{"formula": "gas-phase conversion of In(CH3O)F2 to In(CH3O)2F via protonolysis by CH3OH with release of HF", "xc": "ωB97X-D3(BJ)", "length of the reacting In–F bond in the first reactant [angstrom]": 1.94, "Mayer bond order in reactant 1 of the In–F bond involved in the reaction": 0.86, "Hirshfeld partial charge on the In atom of the first reactant [e]": 0.92, "length of the reacting H–O bond in the second reactant [angstrom]": 0.96, "Mayer bond order (MBO) of the reactive H–O bond in the second reactant": 0.98}
{"formula": "indium zinc oxide (amorphous, 2 In per 1 Zn)", "case": "O atom (of a hydroxyl; neighbours Zn at 1.91 Å (which has 4 O), In at 2.29 Å (6 O); H at 0.974 Å; 0.97 Å from the defect) at an O vacancy holding two H (charge +2; as one H on metal and a hydroxyl; the missing O was bonded to 4 In; nearest metals In at 2.1 Å, In at 2.3 Å, In at 2.3 Å, In at 2.7 Å and Zn at 3.7 Å)", "xc": "LAK on r²SCAN geometries", "remark": "such values missed their lab check; a learned potential made the glass; the sign means little, as η is near 1", "oxygen-17 quadrupolar coupling C_Q [MHz]": -5.65, "asymmetry parameter of the nuclear quadrupole interaction": 0.92}
{"formula": "hydroxylated α-Al2O3(0001), with 15.3 bridging OH per nm²", "case": "Al atom (in C4H10AlO; bonded to O and C, and to 2 O of the surface) of the adsorbed product of the step O-AlEt2* + H2O2 → O-AlEt(OEt)* + H2O (earlier: AlEt3 monomer binds at O-H and loses Et as C2H6), coverage 0.73 per nm²", "xc": "PBEsol ΔSCF on r²SCAN+rVV10 geometries", "remark": "its lab check passed, but had no case like this; its calibration, in a metal, may not carry over; the product may have lower forms", "EB(Al 2p3/2) (adsorbate-free surface E_vac = 0, calibrated to one experimental line) [eV]": 77.27}
{"formula": "hydroxylated α-quartz SiO2(10-10) with 7.6 vicinal silanols nm⁻²", "case": "etch step (*O)2SiF2 + HF(g) → (*O)SiF3 + *OH (HF breaking the Si-O back bond, with a neighbouring group of the surface as the proton's relay; once the site has reacted with 1 HF), 1.31 nm² cell", "xc": "HSE06-D3(BJ)//r²SCAN+rVV10", "remark": "not checked against measurements", "adsorption energy of the pre-reaction complex (negative if exothermic) [eV]": -0.70, "E(product) − E(separated reactants) [eV]": -0.37, "product energy relative to the separated reactants at the best site found [eV]": -0.48}
{"formula": "4H-silicon carbide", "sg": "P63mc", "case": "defect pair of F on the C site and vanadium on the Si site, in its lowest form at each charge", "xc": "DD-r²SCAN", "remark": "not checked against measurements", "lowest principal value of the force dipole tensor at defect charge q = +2, Fermi level at the top of the valence band (positive when it dilates the crystal) [eV]": 4.7, "elastic dipole tensor, middle principal component, q = +2, EF at VBM, positive if the defect expands the lattice [eV]": 15.2, "highest principal component of the elastic dipole tensor, P_max (charge state +2, Fermi level at the valence band maximum, positive for expansion of the host) [eV]": 15.6}
{"formula": "diamond (carbon)", "case": "Fe_{C}, charge -1, spin 1/2, about C3v symmetry, nucleus: C with 4 C at 1.52 to 1.55 Å, 3.84 Å from the atom with the most spin, mean of 3 alike", "xc": "DD-PBE0 on HSE06 geometries", "isotropic HFCC for ¹³C [MHz]": 23.2, "axial component b of the carbon-13 hyperfine tensor (A∥ = a + 2b) [MHz]": 1.85, "Voronoi atomic spin population ρ [electrons]": 0.016}
{"formula": "hydrogen transfer from adsorbed SiHI2 to the Si-terminated HfSi(210) surface (b < c < a setting) to form adsorbed SiI2", "xc": "harmonic transition-state theory on optB88-vdW//rev-vdW-DF2", "remark": "the same calculation in rev-vdW-DF2 missed its lab check on barriers; an adsorbate has partly split", "log10 of the rate constant of the forward reaction in s⁻¹ at 200 °C": 8.3, "log10 of the rate constant of the forward reaction in s⁻¹ at 300 °C": 9.3, "log10 of the rate constant of the forward reaction in s⁻¹ at 400 °C": 9.9}
{"formula": "amorphous mixed oxide of indium, gallium and zinc in the atomic proportions 1:2:1", "case": "Ga atom (neighbours O at 1.85, 1.87, 1.88, 2.08 and 2.14 Å; nearest metal In at 2.99 Å), defect-free, quenched sample 7", "xc": "HSE06 ΔSCF on r²SCAN geometries", "remark": "not checked against measurements; a learned potential made the glass", "Ga 2p core-level binding energy shift relative to the Ga average in the defect-free film [eV]": 0.06}
{"formula": "dissociation of adsorbed Rh(CH2CHCH2)(CO)2 to adsorbed Rh(CH2CHCH2)(CO) and CO on the Rh(111) surface with CH2CHCH2 preadsorbed at a coverage of 2.0 nm⁻²", "case": "1.01 nm² cell", "xc": "harmonic transition-state theory on rev-vdW-DF2", "remark": "this method missed its lab check on clean surfaces' barriers; no saddle, as the path falls straight to the products; may be too fast, as any rise to the separated fragments isn't counted", "log10 of the rate constant of the forward reaction in s⁻¹ at 200 °C": 13.0, "log10 of the rate constant of the forward reaction in s⁻¹ at 300 °C": 13.1, "log10 of the rate constant of the forward reaction in s⁻¹ at 400 °C": 13.1, "log10 of the reactive sticking probability at 300 °C, assuming no blocking by the layer": 0.0}
{"formula": "adsorbate-free (111) surface of CoSi2 with Si/Co/Si as its top three atomic layers", "case": "C atom (bonded to H and 2 C, and to Co of the surface; one of 2 alike) of intact adsorbed CpH, coverage 0.91 per nm²", "xc": "PBEsol ΔSCF on r²SCAN+rVV10 geometries", "remark": "not checked against measurements", "core-level C 1s binding-energy shift (relative to C bonded to H and 2 C in gaseous CpH, C-C 1.35 to 1.46 Å, after adding the adsorbate-free surface's work function) [eV]": -1.06}
{"formula": "near-interface V_C-H defect at SiO2 on the polar faces of 4H-SiC", "case": "3.8 Å into the 4H-SiC from interface 1, the Si face, (0001), of 4H-SiC against SiO2", "xc": "TASK", "remark": "one site in one model; shallow levels aren't counted; the passivant doesn't stay bonded at the defect", "favored charge state with the Fermi energy at the 4H-SiC VBM [e]": 3, "equilibrium defect charge with EF aligned to the bottom of the conduction band of 4H-SiC [e]": -1}
{"formula": "HZO", "sg": "Pc", "case": "La_{Zr}–N_{O} center, polar orthorhombic phase, Hf and Zr in alternate (001) planes, charge +1, spin 1/2, on the O site with 2 Hf and 2 Zr at a mean 2.19 Å, about C1 symmetry, nucleus: Hf with 7 O at 1.99 to 2.45 Å and 1 N at 2.14 Å, 2.14 Å from the atom with the most spin", "xc": "r²SCAN on HSE06 geometries", "remark": "the isotropic part lacks core polarization", "isotropic hyperfine coupling constant of ¹⁷⁷Hf [MHz]": -18.5, "¹⁷⁷Hf dipolar HFC A_dip (A∥ = A_iso + 2A_dip) [MHz]": -0.41}
{"formula": "diffusion of the pair of substitutional C and a vacancy on Si sites in bulk C11b WSi2", "xc": "GGA-PBEsol", "remark": "not checked against measurements", "diffusion barrier [eV]": 1.92}
{"formula": "OH-terminated amorphous HfO2 (6.7 OH nm⁻²)", "case": "Cl atom (bonded to Si; one of 2 alike) of intact adsorbed SiCl2, coverage 0.84 per nm²", "xc": "PBEsol ΔSCF on r²SCAN+rVV10 geometries", "remark": "its lab check passed, but had no case like this; one small patch, and a learned potential made the glass; a bond of the surface opens", "EB(Cl 2p3/2) (adsorbate-free surface E_vac = 0, calibrated to one experimental line) [eV]": 202.94}
{"formula": "IGZO", "sg": "P2/m", "case": "Al_{Zn}–Vac_{Ga} center, with its cations ordered, net spin 1 μB at charge -1 and 0 μB at charge -2", "xc": "HSE06", "remark": "one charge is never the lowest (negative U); the same atoms are lower as another defect", "generalized coordinate change ΔQ, charge states -1/-2 [amu^½ Å]": 3.14, "maximum atomic displacement between charge states -1 and -2 [angstrom]": 0.19}
{"formula": "silicon carbodiimide nitride", "sg": "Aea2", "case": "In_{C}", "xc": "r²SCAN with HSE06 band edges", "remark": "the carriers may be the host's own; a charge may not be stable; the host's gap may be too narrow; this method missed its lab check", "double acceptor level (-2/-1) above Ev [eV]": 4.39, "double acceptor level (-2/-1) below Ec [eV]": 1.39}
{"formula": "O_i near the a-Al2O3/a-InGaZnO4 interface", "case": "6.0 Å into the amorphous InGaZnO4 from interface 2, bonded to 2 O at charge +2, bonded to 1 Ga + 3 In + 1 Zn at charge -2", "xc": "HSE06", "remark": "one site in one model; the glass itself may hold the carrier; includes a wider rearrangement of the stack; the defect moves or rebonds away from this site; not converged with the cell's size; this method missed its lab check; includes rebonding", "offset ΔQ of the potential energy minima in the configuration coordinate diagram, 0/-2 [amu^½ Å]": 26.5}
{"formula": "Si0.5Ge0.5(100)-(2×1), with one Cl on each dimer atom", "case": "one impact of a neutral 25 eV Ne atom, incident along the normal, aimed at a point 0.1 Å from the highest Si atom, on a line that passes 0.64 Å from Cl 1.9 Å above the top and 0.10 Å from Si at the top, slab at 0 K, at the moment of the greatest force on the projectile", "xc": "r²SCAN+rVV10 on r²SCAN geometries", "remark": "not checked against measurements; one trajectory, not a mean", "potential energy referenced to the undisturbed surface and a distant projectile [eV]": 13.27}
{"formula": "an N dangling bond (backed by two Al and one Ga) with S in place of the N near the interface of SiO2 on the polar faces of Al0.25Ga0.75N", "case": "1.0 Å into the Al0.25Ga0.75N from interface 2, the N face, (000-1), of Al0.25Ga0.75N against SiO2", "xc": "HSE06", "remark": "one site in one model", "spin-only total magnetic moment of the supercell, charge state +1 [μ_B]": 1, "nearest-neighbour distance of the S atom (S–Al), q = +1 [angstrom]": 2.248, "IAO partial charge on S (charge state +1) [e]": -0.02, "peak single-atom spin from Hirshfeld population analysis, on S, in the +1 charge state [μ_B]": 0.43}
{"formula": "wurtzite AlN alloyed with Y at 33.3% of the cation sites", "case": "(0001) film at +1% biaxial strain, one quasi-random Al32Y16N48 cell, uniform polarization reversal through the layered hexagonal structure", "xc": "r²SCAN+rVV10", "transition-state volume per cation [Å^3]": 23.82, "transition-state c/a ratio": 1.425, "calculated band gap Eg (at the transition state) [eV]": 1.9}
{"formula": "gallium zinc oxide (amorphous, 1 Ga per 1 Zn)", "case": "Zn atom (bonded to 4 O; 3.60 Å from the defect) at an O vacancy (charge 0; the missing O was bonded to 2 Ga and 1 Zn; nearest metals Ga at 1.5 Å, Ga at 1.7 Å, Ga at 3.5 Å, Ga at 3.6 Å and Zn at 3.6 Å)", "xc": "r²SCAN", "remark": "such values missed their lab check; a learned potential made the glass; includes a lasting rearrangement of the glass; the sign means little, as η is near 1", "electric quadrupole interaction constant C_Q(⁶⁷Zn) [MHz]": -14.8, "asymmetry parameter of the nuclear quadrupole interaction": 0.93}
{"formula": "gaseous PhCHO", "case": "name: benzaldehyde", "xc": "binary-encounter-Bethe (BEB) theory on G0W0 levels//ωB97X-D3(BJ)", "remark": "this method missed its lab check", "maximum total ionisation cross section by electron impact [Å²]": 17.0}
{"formula": "R3c-LiNbO3, 180° wall on (11-20)", "case": "the Y wall, at +3% biaxial strain across the polar axis", "xc": "HSE06 on r²SCAN+rVV10 geometries", "remark": "not checked against measurements", "domain wall energy density [mJ/m²]": 160.5, "domain-wall motion barrier per unit wall area [mJ/m²]": 35.2}
{"formula": "gaseous SnF4", "case": "name: tin tetrafluoride", "xc": "binary-encounter-Bethe (BEB) theory on G0W0 levels//ωB97X-D3(BJ)", "remark": "not checked against measurements", "electron-impact TICS at 500 eV [Å²]": 4.49, "electron-impact TICS at 1000 eV [Å²]": 2.86}